{"formula": "H2O on LiF(001) at −1% strain", "xc": "PBE-D3", "distance from the adsorption site [Å]": 2.18, "vacuum-level shift ΔE_vac [eV]": -0.020}
{"formula": "orthorhombic thallium magnesium chloride", "sg": "Pnma, No. 62", "xc": "r2SCAN meta-GGA", "density [g/cm^3]": 4.29, "E_hull (compound itself excluded from the hull) [meV/atom]": 17, "cohesive energy [eV per atom]": 3.32}